gas-phase ion-pair formation e⁻ + Sn(iPr)(NMe2)2 → Sn(iPr)(NMe2)⁻ + NMe2⁺ (rearranged) + e⁻
functional: ωB97M-V//ωB97X-D3(BJ)
remark: not checked against measurements
thermodynamic energy threshold E_thr at 0 K: 6.30 eV